First-principles data

We ran RPBE on LiCrGe2O6 (P21/c) and found that its aggregate shear modulus is 53.9 GPa, its aggregate Young's modulus is 134 GPa, its Poisson's ratio of a randomly oriented polycrystal is 0.243, its elastic modulus C$_{11}$ is 170 GPa, its elastic modulus C$_{12}$ is 67.9 GPa and its elastic modulus C$_{13}$ is 51.8 GPa.